{"compound": "gaseous MeNO2⁻", "system": "doublet, anion of: nitromethane", "method": "ωB97X-D3(BJ)", "length of the shortest C-H bond [Å]": 1.092, "longest C–H bond distance [Å]": 1.103, "C–N separation [Å]": 1.458, "nitrogen–oxygen bond length [Å]": 1.299}
{"compound": "gaseous EtCOMe⁺", "system": "doublet, cation of: 2-butanone", "method": "ωB97X-D3(BJ)", "length of the shortest C-H bond [Å]": 1.097, "longest C–H bond distance [Å]": 1.107, "smallest carbon-carbon bond distance [Å]": 1.510, "d_max(C–C bond) [Å]": 1.550, "carbon–oxygen bond length [Å]": 1.203}
{"compound": "gaseous NMe2Pr", "system": "name: N,N-dimethylpropylamine", "method": "ωB97X-D3(BJ)", "length of the shortest C-H bond [Å]": 1.100, "longest C–H bond distance [Å]": 1.115, "r(C–C) [Å]": 1.529, "length of the shortest C-N bond [Å]": 1.452, "longest C–N bond distance [Å]": 1.459}
{"compound": "gaseous nBuSH", "system": "name: 1-butanethiol", "method": "ωB97X-D3(BJ)", "length of the shortest C-H bond [Å]": 1.100, "longest C–H bond distance [Å]": 1.105, "r(C–C) [Å]": 1.528, "carbon–sulfur bond length [Å]": 1.813, "sulfur–hydrogen bond length [Å]": 1.343}